Compound & Space group & Theory & Remark & Mixing enthalpy with respect to Cm Cd3Hg3Se2Te4 and Cm Cd3Hg3Se2S4 [meV atom⁻¹] \\
\hline
Cd3Hg3Se2TeS3 & Cm & rev-vdW-DF2 & doubtful: it includes the strain energy of another functional's geometry & 15.00 \\